First-principles data

## Sc3YB2N6 [#8], -3% biaxial strain in the (100) plane
DFT-PBEsol results
m_e*: 1.07 mₑ

## KO4I [I41/a]
DFT-PBEsol results
m_e*: 0.71 mₑ

## anti-CdCl2-type Cs2O, -2.4% biaxial strain in the (0001) plane
DFT-PBEsol results
m_e*: 0.36 mₑ

## Cd7S6Se [#160], -0.5% biaxial strain in the (0001) plane
DFT-PBE results
m_e*: 0.10 mₑ

## 4H-GeC [P63mc], -1% biaxial strain in the (0001) plane
LDA+SOC results
m_e*: 0.40 mₑ

## demicheleite-(I) (BiSI) [#62], -4.5% uniaxial strain along [100]
r²SCAN+D3(BJ) results
m_e*: 0.37 mₑ

## AlScHf2O7 [#5]
RPBE results
m_e*: 2.10 mₑ

## SnSi5C4Ge2 [R3]
DFT (LDA) results
m_e*: 0.36 mₑ

## ScAl3O6 [Cm], +3.6% biaxial strain in the (100) plane, other dimensions held
DFT-PBEsol results
m_e*: 0.46 mₑ

## hexagonal Na3Sb [#194]
WC results
m_e*: 0.07 mₑ

## SnSi9 [#82], on the lattice of GeSi9
DFT-PBEsol results
remark: doubtful
m_e*: 0.25 mₑ

## CsH2SbO4 [#4]
DFT-PBE results
m_e*: 0.63 mₑ

## MgAl2HfO6 [#155]
DFT (LDA) results
m_e*: 0.50 mₑ

## KBiO2 [R-3m]
DFT (LDA) results
m_e*: 0.34 mₑ

## K2NiF6 [#225], on the lattice of Rb2NiF6
DFT-PBE results
remark: doubtful
m_e*: 3.60 mₑ

## ZrHfSiO6 [P2], at 1 GPa
optB88-vdW results
m_e*: 0.60 mₑ

## Hf2SnGeO8 [#71], -1.6% biaxial strain in the (001) plane
DFT-PBE results
m_e*: 0.35 mₑ

## cubic ZnS, +2.4% biaxial strain in the (001) plane
DFT-PBE results
m_e*: 0.16 mₑ
expt.: unstrained ZnS (zincblende, F-43m): electron mass 0.3 m_e (298 K)

## SrSnPCl [#160]
DFT-PBEsol results
remark: doubtful
m_e*: 0.46 mₑ

## wurtzite SiC, -1% uniaxial strain along [0001]
rSCAN results
m_e*: 0.35 mₑ
expt.: unstrained SiC (α, P63mc): electron mass 0.6 m_e (averaged effective mass)

## Ti3GeO8 [#156]
optB88-vdW results
m_e*: 1.36 mₑ

## MgSc2N2F2 [#216]
DFT-r2SCAN results
m_e*: 0.52 mₑ

## β-tridymite SiO2, -1.6% biaxial strain in the (10-10) plane
PBE+D3(BJ) results
m_e*: 0.61 mₑ
expt.: SiO2 (amorphous): electron mass 0.5 m_e (film, tunnelling effective mass, thermally grown thin oxide, Fowler-Nordheim tunnelling)

## CrAlO2Cl2 [#25], +1.5% uniaxial strain along [010]
LDA+U results
remark: doubtful
m_e*: 1.18 mₑ

## InGaScAlO6 [R3], -3% uniaxial strain along [0001]
DFT-PBE results
m_e*: 0.35 mₑ

## GeSiO4 [#82], -2.4% biaxial strain in the (110) plane
DFT-r2SCAN results
m_e*: 0.53 mₑ

## HfTi3O8 [Cmmm], -3% biaxial strain in the (100) plane
DFT-PBEsol results
m_e*: 0.75 mₑ

## NaAgClBr [#160]
RPBE results
m_e*: 0.33 mₑ

## SrAl2TiO6 [#155], at 6 GPa
vdW-DF results
remark: doubtful
m_e*: 1.58 mₑ

## CdZn2Se3 [#156]
DFT-PBEsol results
m_e*: 0.07 mₑ

## BaTiO3 [#20], +1.5% uniaxial strain along [001], other dimensions held
WC results
m_e*: 0.87 mₑ
expt.: unstrained BaTiO3 (phase not stated): electron mass 10 m_e (smallest effective mass, slightly oxygen-deficient)

## InGaAl4As6 [#21]
DFT-PBEsol results
m_e*: 0.08 mₑ